Relaxed structures from a DFT study of interstitial O at the Sb core of the 30° Shockley partial in GaSb (F-43m)

They can include metastable forms and reference structures, such as a clean host or a free molecule. Learned potentials proposed many of the starting structures, and made any amorphous part.

The defect in the dipole's cell (Ga288OSb288, charge -2), relaxed in r2SCAN:
577
Lattice="23.1983 -21.2788 1.0439 21.9976 21.2788 -0.9209 0 0 17.3492" pbc="T T T"
Sb 13.519 10.174 -0.384
Ga 31.084 11.088 -0.318
Sb 18.61 6.634 -0.196
Sb 26.136 6.625 -0.165
Ga 21.119 7.51 -0.162
Ga 28.631 7.513 -0.224
Sb 21.093 10.166 -0.175
Sb 28.602 10.165 -0.229
Ga 16.044 11.05 -0.247
Ga 23.599 11.049 -0.17
Sb 16.071 13.715 -0.218
Ga 26.104 14.596 -0.166
Ga 18.669 3.977 -0.125
Ga 26.204 3.972 -0.107
Sb 23.603 13.704 -0.132
Ga 18.595 14.592 -0.142
Sb 18.657 17.25 -0.053
Sb 26.138 17.25 -0.086
Ga 16.392 0.436 0.043
Ga 23.83 0.428 0.049
Ga 21.181 18.148 -0.023
Sb 13.933 -0.46 0.151
Ga 14.006 -3.119 0.27
Ga 29.066 -3.101 0.264
Sb 31.695 -7.508 0.438
Sb 34.227 -3.88 0.434
Ga 11.595 -6.718 0.464
Ga 34.212 -6.566 0.537
Sb 11.564 -4.093 0.472
Sb 9.087 -7.56 0.635
Ga 6.636 -3.126 0.779
Ga 36.773 -3.038 0.93
Ga 4.266 0.45 1.046
Sb 6.713 -0.468 1.072
Sb 44.57 -0.464 1.202
Ga 42.104 0.443 1.257
Sb 4.58 3.103 1.324
Sb 36.932 -0.392 1.408
Ga 7.141 3.961 1.433
Sb 7.19 6.63 1.511
Ga 37.321 4.055 1.622
Sb 37.36 6.693 1.653
Ga 9.726 7.487 1.701
Sb 34.834 3.221 1.825
Ga 32.366 7.572 1.794
Sb 32.346 10.21 1.819
Ga 12.258 11.092 1.756
Sb 10.22 -0.624 1.856
Sb 12.351 3.01 1.853
Sb 14.81 6.623 1.866
Sb 29.893 6.638 1.935
Sb 17.313 10.17 1.935
Ga 27.348 11.045 1.949
Ga 14.847 3.957 1.952
Ga 29.951 3.983 2.003
Sb 22.379 6.622 2.015
Ga 17.326 7.509 1.957
Ga 24.88 7.505 2.005
Sb 24.849 10.158 1.994
Ga 19.829 11.05 1.99
Sb 19.844 13.708 2.029
Sb 27.342 13.693 1.984
Ga 22.357 14.595 2.048
Sb 32.519 -0.438 2.13
Sb 19.944 3.087 2.065
Sb 27.467 3.087 2.064
Ga 22.445 3.967 2.077
Sb 22.409 17.251 2.137
Ga 24.92 18.151 2.113
Sb 25.137 -0.46 2.206
Ga 20.082 0.436 2.227
Ga 27.626 0.432 2.165
Sb 17.594 -0.45 2.259
Ga 12.577 0.37 2.286
Sb 20.265 -18.17 2.387
Ga 22.774 -17.274 2.36
Sb 22.84 -14.617 2.437
Sb 20.332 -7.527 2.448
Ga 22.834 -6.648 2.439
Sb 22.772 -3.993 2.364
Ga 17.737 -3.103 2.378
Ga 25.274 -3.113 2.373
Ga 17.856 -13.709 2.493
Ga 25.354 -13.733 2.457
Sb 17.858 -11.06 2.514
Sb 25.375 -11.074 2.481
Ga 20.358 -10.18 2.472
Ga 27.891 -10.196 2.536
Sb 27.881 -7.535 2.5
Ga 15.308 -6.647 2.517
Sb 15.253 -3.995 2.451
Sb 30.354 -3.984 2.478
Ga 32.862 -3.056 2.53
Ga 12.847 -10.19 2.637
Sb 12.821 -7.545 2.647
Ga 30.396 -6.645 2.58
Ga 10.317 -3.115 2.634
Sb 32.946 -11.107 2.692
Sb 35.477 -7.506 2.742
Ga 34.807 0.707 2.658
Ga 7.837 -6.7 2.829
Sb 7.86 -4.067 2.895
Ga 38.01 -6.657 2.984
Sb 38.063 -3.995 3.072
Ga 40.612 -3.131 3.169
Sb 3.055 -0.459 3.217
Ga 8.205 0.396 3.197
Ga 0.583 0.444 3.292
Sb 40.878 -0.476 3.409
Ga 38.416 0.391 3.508
Sb 8.425 3.049 3.604
Sb 38.542 3.083 3.733
Ga 36.114 7.57 3.835
Ga 10.989 3.874 3.935
Sb 10.999 6.567 3.905
Ga 33.629 4.175 3.984
Sb 33.593 6.782 3.976
Ga 13.515 7.494 4.008
Sb 13.519 10.175 3.954
Ga 31.101 11.058 4.017
Sb 18.6 6.624 4.141
Ga 28.639 7.521 4.11
Sb 28.604 10.169 4.107
Ga 16.04 11.057 4.092
Sb 16.061 13.724 4.124
Sb 16.149 3.079 4.159
Sb 31.212 3.092 4.156
Ga 18.66 3.966 4.213
Ga 26.207 3.969 4.228
Sb 26.146 6.623 4.17
Ga 21.11 7.504 4.175
Sb 21.09 10.161 4.16
Ga 23.597 11.047 4.167
Sb 23.607 13.703 4.204
Ga 18.586 14.594 4.201
Ga 26.112 14.593 4.172
Ga 31.277 0.41 4.308
Sb 23.718 3.083 4.254
Sb 26.156 17.247 4.254
Sb 18.639 17.252 4.297
Ga 21.161 18.148 4.32
Sb 21.395 -0.454 4.379
Sb 28.809 -0.458 4.389
Ga 16.288 0.429 4.41
Ga 23.88 0.431 4.364
Sb 24.006 -18.169 4.522
Ga 26.536 -17.28 4.546
Sb 19.015 -3.993 4.542
Ga 21.506 -3.107 4.52
Sb 13.797 -0.483 4.51
Ga 19.027 -17.276 4.575
Sb 19.09 -14.618 4.644
Sb 26.605 -14.62 4.629
Ga 21.593 -13.731 4.615
Sb 21.606 -11.073 4.639
Ga 24.114 -10.193 4.646
Sb 24.094 -7.536 4.62
Ga 19.075 -6.645 4.615
Sb 26.546 -4.004 4.568
Ga 13.999 -3.128 4.631
Ga 29.051 -3.104 4.609
Ga 29.133 -13.745 4.711
Sb 29.163 -11.076 4.72
Ga 16.607 -10.178 4.69
Sb 16.581 -7.53 4.67
Ga 26.604 -6.66 4.654
Sb 14.118 -11.075 4.772
Ga 31.687 -10.19 4.835
Sb 31.699 -7.51 4.774
Ga 11.555 -6.645 4.824
Sb 11.514 -3.988 4.824
Sb 34.244 -3.884 4.768
Ga 34.219 -6.571 4.871
Sb 9.081 -7.579 4.975
Ga 6.668 -3.149 5.107
Ga 36.814 -3.083 5.246
Ga 34.893 0.702 5.172
Sb 6.867 -0.489 5.314
Ga 4.388 0.432 5.366
Sb 44.512 -0.463 5.563
Ga 42.036 0.443 5.638
Sb 37.172 -0.464 5.691
Sb 4.6 3.094 5.658
Ga 7.152 3.959 5.762
Sb 7.196 6.626 5.844
Ga 37.346 4.061 5.914
Sb 37.367 6.698 5.98
Ga 9.729 7.484 6.038
Sb 34.875 3.199 6.073
Ga 12.256 11.092 6.094
Sb 12.32 3.014 6.192
Sb 14.801 6.61 6.207
Ga 32.358 7.579 6.181
Sb 32.345 10.212 6.183
Ga 14.841 3.94 6.292
Ga 29.941 3.985 6.303
Sb 22.382 6.622 6.348
Sb 29.885 6.64 6.274
Ga 17.319 7.5 6.294
Ga 24.882 7.503 6.337
Sb 17.31 10.162 6.269
Sb 24.847 10.154 6.33
Ga 19.827 11.041 6.326
Ga 27.345 11.038 6.289
Sb 27.333 13.684 6.329
Sb 32.744 -0.38 6.411
Sb 19.953 3.087 6.398
Sb 27.46 3.086 6.405
Ga 22.45 3.968 6.411
Sb 19.846 13.699 6.362
Ga 22.357 14.59 6.381
Ga 24.917 18.148 6.442
Sb 17.663 -0.46 6.533
Ga 20.135 0.436 6.526
Ga 27.576 0.432 6.547
Sb 22.408 17.246 6.463
Sb 25.101 -0.462 6.569
Sb 20.254 -18.17 6.731
Ga 22.768 -17.276 6.706
Sb 22.768 -3.994 6.705
Ga 17.758 -3.112 6.704
Ga 25.269 -3.114 6.713
Ga 12.567 0.395 6.717
Sb 22.837 -14.618 6.778
Ga 17.861 -13.706 6.824
Ga 25.354 -13.735 6.8
Sb 25.377 -11.074 6.82
Ga 20.357 -10.179 6.811
Sb 20.33 -7.527 6.789
Sb 27.892 -7.533 6.839
Ga 15.325 -6.667 6.846
Ga 22.83 -6.648 6.779
Sb 15.28 -4.018 6.779
Sb 30.376 -3.963 6.809
Sb 17.858 -11.057 6.851
Ga 12.857 -10.225 6.949
Ga 27.897 -10.199 6.88
Sb 12.845 -7.591 6.932
Ga 30.408 -6.63 6.913
Ga 32.889 -3.017 6.852
Sb 32.946 -11.11 7.032
Sb 35.472 -7.506 7.083
Ga 10.315 -3.262 7.099
Ga 7.829 -6.718 7.167
Ga 38.001 -6.654 7.334
Sb 7.821 -4.09 7.261
Sb 38.043 -3.989 7.439
Ga 40.587 -3.118 7.519
Sb 3.094 -0.466 7.509
Ga 0.63 0.444 7.583
Ga 7.868 0.391 7.636
Sb 10.291 -0.673 7.695
Sb 40.755 -0.454 7.794
Ga 38.273 0.484 7.94
Sb 8.4 3.022 7.94
Sb 38.511 3.143 8.084
Sb 10.989 6.556 8.246
Ga 36.117 7.557 8.173
Ga 10.979 3.86 8.294
Ga 33.643 4.008 8.296
Sb 33.63 6.664 8.302
Ga 13.508 7.488 8.347
Sb 13.517 10.17 8.289
Sb 28.599 10.157 8.447
Ga 16.042 11.047 8.427
Ga 31.081 11.075 8.36
Sb 16.175 3.082 8.492
Sb 31.177 3.119 8.483
Ga 18.674 3.977 8.545
Sb 18.61 6.632 8.476
Sb 26.135 6.623 8.509
Ga 21.119 7.508 8.511
Ga 28.629 7.507 8.451
Sb 21.09 10.162 8.498
Ga 23.596 11.044 8.504
Sb 16.069 13.712 8.456
Sb 23.597 13.697 8.543
Ga 18.592 14.59 8.531
Ga 26.096 14.59 8.512
Ga 31.402 0.475 8.554
Sb 23.714 3.081 8.594
Ga 26.205 3.971 8.567
Sb 18.653 17.248 8.62
Sb 26.124 17.236 8.591
Ga 21.176 18.147 8.65
Sb 21.357 -0.455 8.733
Sb 28.911 -0.45 8.688
Ga 16.476 0.441 8.701
Ga 23.84 0.428 8.72
Sb 14.04 -0.485 8.771
Sb 24.022 -18.172 8.856
Ga 19.021 -17.27 8.919
Ga 26.555 -17.291 8.887
Sb 19.011 -3.994 8.885
Sb 26.555 -3.993 8.902
Ga 21.501 -3.108 8.86
Ga 29.065 -3.101 8.939
Sb 19.083 -14.612 8.984
Sb 26.614 -14.629 8.964
Ga 21.588 -13.729 8.952
Sb 21.607 -11.071 8.977
Ga 16.6 -10.189 9.031
Ga 24.115 -10.188 8.982
Sb 16.575 -7.539 9.015
Sb 24.099 -7.53 8.955
Ga 26.61 -6.652 8.987
Ga 19.068 -6.648 8.956
Ga 14.033 -3.147 8.95
Ga 29.147 -13.77 9.061
Sb 14.105 -11.078 9.115
Sb 29.167 -11.094 9.063
Sb 31.693 -7.51 9.113
Ga 11.616 -6.828 9.146
Sb 11.626 -4.222 9.144
Sb 34.226 -3.88 9.108
Ga 31.685 -10.19 9.172
Ga 34.21 -6.567 9.211
Sb 9.082 -7.575 9.316
Ga 6.592 -3.074 9.418
Ga 36.772 -3.038 9.604
Ga 4.326 0.396 9.716
Sb 6.774 -0.473 9.866
Sb 44.566 -0.464 9.857
Ga 42.101 0.444 9.921
Sb 4.588 3.063 10.008
Sb 36.932 -0.392 10.081
Ga 7.156 3.895 10.121
Sb 7.203 6.583 10.201
Ga 37.32 4.056 10.298
Sb 37.358 6.694 10.331
Ga 9.727 7.483 10.379
Ga 12.257 11.091 10.429
Sb 12.37 3.022 10.521
Sb 34.833 3.22 10.5
Sb 14.818 6.628 10.539
Ga 32.365 7.567 10.471
Sb 32.347 10.203 10.497
Sb 10.403 -0.674 10.599
Ga 14.867 3.963 10.623
Sb 29.891 6.634 10.61
Ga 17.333 7.512 10.63
Sb 17.315 10.173 10.609
Ga 27.349 11.046 10.624
Sb 19.95 3.089 10.738
Sb 27.466 3.086 10.74
Ga 22.448 3.97 10.75
Ga 29.949 3.98 10.679
Sb 22.382 6.624 10.689
Ga 24.882 7.507 10.68
Sb 24.85 10.159 10.668
Ga 19.83 11.05 10.664
Sb 19.842 13.708 10.703
Sb 27.345 13.694 10.658
Ga 22.352 14.594 10.721
Sb 32.518 -0.438 10.806
Ga 27.623 0.432 10.842
Sb 22.4 17.249 10.811
Ga 24.907 18.153 10.786
Sb 17.641 -0.453 10.926
Sb 25.133 -0.459 10.885
Ga 12.76 0.396 10.889
Ga 20.117 0.438 10.899
Ga 22.773 -17.274 11.033
Sb 22.772 -3.992 11.041
Ga 25.274 -3.112 11.049
Sb 20.264 -18.17 11.061
Sb 22.839 -14.617 11.111
Ga 25.353 -13.734 11.127
Ga 20.356 -10.18 11.147
Sb 20.332 -7.527 11.126
Ga 22.833 -6.646 11.114
Sb 15.279 -4.009 11.128
Ga 17.758 -3.108 11.05
Ga 17.854 -13.71 11.169
Sb 17.857 -11.061 11.191
Sb 25.374 -11.075 11.154
Ga 27.892 -10.199 11.21
Sb 27.88 -7.538 11.174
Ga 15.322 -6.662 11.191
Sb 30.352 -3.984 11.153
Ga 10.342 -3.244 11.241
Ga 32.861 -3.056 11.205
Ga 12.862 -10.235 11.316
Sb 12.85 -7.603 11.328
Ga 30.394 -6.645 11.254
Ga 34.808 0.706 11.334
Sb 32.945 -11.111 11.367
Sb 35.477 -7.506 11.415
Ga 7.839 -6.681 11.507
Sb 7.833 -4.044 11.537
Ga 38.01 -6.657 11.657
Sb 38.063 -3.995 11.746
Ga 40.612 -3.13 11.844
Sb 3.018 -0.456 11.861
Ga 0.557 0.446 11.951
Sb 40.881 -0.475 12.08
Ga 38.418 0.391 12.181
Sb 8.506 3.068 12.32
Ga 8.66 0.398 12.411
Sb 38.54 3.083 12.409
Ga 36.116 7.566 12.52
Ga 11.043 3.913 12.623
Sb 11.025 6.594 12.578
Sb 13.529 10.19 12.627
Ga 33.629 4.174 12.66
Sb 33.594 6.78 12.653
Ga 13.535 7.515 12.682
Ga 31.099 11.064 12.692
Sb 16.162 3.085 12.834
Sb 31.212 3.092 12.832
Sb 18.606 6.629 12.815
Sb 26.146 6.624 12.845
Ga 21.115 7.507 12.849
Ga 28.639 7.521 12.785
Sb 21.092 10.164 12.835
Sb 28.604 10.17 12.782
Ga 23.598 11.049 12.841
Ga 16.049 11.067 12.766
Sb 16.065 13.731 12.798
Ga 26.108 14.594 12.842
Sb 23.716 3.084 12.93
Ga 18.668 3.971 12.886
Ga 26.206 3.969 12.904
Sb 23.605 13.704 12.877
Ga 18.589 14.598 12.876
Sb 26.152 17.247 12.919
Ga 23.877 0.432 13.047
Ga 31.277 0.41 12.985
Sb 18.64 17.255 12.973
Ga 21.162 18.151 12.995
Sb 13.863 -0.474 13.148
Sb 21.392 -0.452 13.069
Sb 28.808 -0.458 13.066
Ga 16.337 0.433 13.062
Sb 24.005 -18.17 13.195
Ga 19.025 -17.275 13.249
Ga 26.538 -17.278 13.207
Sb 19.017 -3.991 13.226
Sb 26.545 -4.002 13.243
Ga 21.508 -3.105 13.199
Sb 19.089 -14.617 13.32
Sb 26.605 -14.618 13.297
Ga 21.591 -13.73 13.287
Sb 21.604 -11.072 13.315
Ga 24.112 -10.191 13.318
Sb 24.092 -7.534 13.294
Ga 26.603 -6.658 13.326
Ga 19.076 -6.644 13.294
Ga 14.009 -3.127 13.287
Ga 29.05 -3.104 13.284
Ga 29.137 -13.753 13.381
Sb 29.165 -11.082 13.391
Ga 16.608 -10.178 13.369
Sb 16.583 -7.53 13.354
Sb 31.7 -7.511 13.448
Sb 34.245 -3.884 13.443
Sb 14.121 -11.08 13.466
Ga 31.688 -10.191 13.509
Ga 11.572 -6.677 13.475
Ga 34.219 -6.571 13.545
Sb 11.539 -4.032 13.451
O 10.045 -0.291 13.46
Sb 9.084 -7.572 13.647
Ga 6.655 -3.127 13.772
Ga 34.896 0.7 13.847
Ga 36.815 -3.083 13.921
Sb 6.713 -0.466 14.001
Ga 4.276 0.478 14.022
Sb 44.507 -0.459 14.236
Ga 42.032 0.442 14.313
Sb 4.601 3.119 14.327
Sb 37.176 -0.464 14.366
Ga 7.173 3.966 14.446
Sb 7.199 6.633 14.519
Ga 37.347 4.06 14.593
Sb 34.876 3.198 14.749
Sb 37.369 6.697 14.664
Ga 9.736 7.487 14.711
Ga 12.259 11.095 14.769
Sb 12.364 3.058 14.868
Sb 14.819 6.635 14.882
Sb 29.886 6.642 14.95
Ga 32.359 7.583 14.856
Sb 17.318 10.175 14.944
Sb 32.345 10.218 14.857
Ga 14.87 3.972 14.971
Ga 29.941 3.987 14.978
Sb 22.382 6.623 15.025
Ga 17.334 7.515 14.969
Ga 24.882 7.505 15.012
Sb 24.849 10.158 15.004
Ga 19.834 11.05 15.001
Ga 27.347 11.043 14.963
Sb 19.85 13.706 15.037
Sb 27.337 13.69 14.998
Sb 32.746 -0.381 15.086
Sb 19.949 3.089 15.076
Sb 27.46 3.087 15.08
Ga 22.448 3.969 15.088
Ga 22.361 14.595 15.056
Sb 22.414 17.251 15.139
Ga 24.924 18.153 15.11
Sb 17.634 -0.452 15.231
Sb 25.099 -0.461 15.25
Ga 20.113 0.437 15.214
Ga 27.575 0.433 15.224
Ga 12.666 0.448 15.335
Sb 20.251 -18.17 15.404
Ga 22.764 -17.273 15.374
Sb 22.767 -3.993 15.384
Ga 17.748 -3.105 15.381
Ga 25.268 -3.113 15.39
Sb 10.242 -0.576 15.425
Sb 22.836 -14.616 15.45
Ga 17.861 -13.705 15.501
Ga 25.351 -13.731 15.466
Sb 17.859 -11.056 15.53
Sb 25.377 -11.071 15.491
Ga 20.357 -10.178 15.488
Ga 27.896 -10.193 15.546
Sb 20.329 -7.525 15.469
Sb 27.892 -7.529 15.509
Ga 15.318 -6.653 15.522
Ga 22.83 -6.647 15.456
Sb 15.267 -4.002 15.457
Sb 30.377 -3.963 15.483
Ga 32.89 -3.017 15.526
Ga 12.853 -10.203 15.635
Sb 12.834 -7.564 15.622
Ga 30.409 -6.63 15.586
Sb 32.949 -11.107 15.705
Ga 10.32 -3.212 15.678
Sb 35.473 -7.503 15.758
Ga 7.83 -6.699 15.839
Sb 7.833 -4.064 15.915
Ga 38.003 -6.651 16.01
Sb 38.044 -3.987 16.115
Ga 40.589 -3.118 16.196
Sb 3.065 -0.455 16.188
Ga 0.604 0.45 16.268
Ga 7.921 0.413 16.259
Sb 40.761 -0.454 16.475
Ga 38.277 0.481 16.617
Sb 8.408 3.043 16.633
Sb 38.513 3.14 16.76
Sb 10.992 6.56 16.92
Ga 36.115 7.569 16.852
Ga 10.992 3.862 16.972
Ga 33.644 4.011 16.971
Sb 33.63 6.667 16.976
Ga 13.511 7.493 17.021
Ga 31.405 0.477 17.228
Sb 16.169 3.086 17.175
Sb 31.178 3.12 17.157
Sb 23.713 3.082 17.27
Sb 21.343 -0.454 17.416
Sb 28.914 -0.45 17.361
Sb 24.015 -18.166 17.526
Ga 26.544 -17.271 17.548
Ga 21.493 -3.107 17.537
Ga 19.023 -17.271 17.593
Sb 26.609 -14.613 17.635
Ga 21.59 -13.729 17.627
Sb 24.101 -7.531 17.63
Ga 19.062 -6.643 17.633
Sb 18.999 -3.989 17.564
Sb 26.557 -3.994 17.576
Sb 19.085 -14.613 17.659
Ga 29.139 -13.744 17.72
Sb 21.609 -11.071 17.651
Sb 29.164 -11.075 17.73
Ga 16.597 -10.18 17.707
Ga 24.117 -10.189 17.656
Sb 16.566 -7.529 17.692
Ga 26.612 -6.652 17.66
Sb 14.1 -11.062 17.798
Ga 31.687 -10.187 17.845
